Simulation summary

orthorhombic SnSb2Se2Te2 [Imm2]
functional: DFT-PBEsol
formation energy from the elements: -0.1 eV/atom

orthorhombic Ge2H6O2S [Cmcm], uniaxially strained by -2.25% along [010], zero transverse strain
functional: TPSS
electron effective mass: 0.81 m0

rhombohedral Fe3Sn2 [R-3m], at 3 gigapascals
functional: PBEsol+DMFT
maximum PM-phase persistent d-shell moment: 1.420 μB
largest unscreened (instantaneous) d-shell local moment: 2.133 μB
mass enhancement factor: 3.456

chalcopyrite zinc tin antimonide, ε_[100] = +1.5%, uniaxial
functional: DFT (LDA)
cell volume per atom: 30 Å^3/atom